DFT results

Zn5Pd6Sc (space group Cmmm) / r²SCAN / E_f: -0.66 eV atom⁻¹
RhBa4O6 (space group R-3c) / r²SCAN / E_f: -2.39 eV atom⁻¹
CoRhSe4 (space group P21/c) / r²SCAN / E_f: -0.42 eV atom⁻¹
Cr2PaB6 (space group Immm) / r²SCAN / E_f: -0.61 eV atom⁻¹
PaGa2SrI8 (space group P2/m) / r²SCAN+rVV10 / E_f: -1.01 eV atom⁻¹
La3Mg7Zn4 (space group C2/m) / r²SCAN / E_f: -0.21 eV atom⁻¹
Mg2Rh2IrZn5 (space group P4/mbm) / r²SCAN / E_f: -0.34 eV atom⁻¹
Ba6MgGa (space group I4/mmm) / r²SCAN / E_f: -0.12 eV atom⁻¹